Compound	Symmetry	Case	Functional	Total spin magnetic moment of the cell [μB]	Highest spin moment of any atom [μB]
GaNbO4	P2/c	Mo substituting for Nb, 1 in 8	r2SCAN meta-GGA	1	0.562
Gd<sub>2</sub>Ti<sub>2</sub>O<sub>7</sub> pyrochlore	-	europium atom occupying a gadolinium lattice site (EuGd), 1 out of 8	DFT (PBEsol)	55	6.828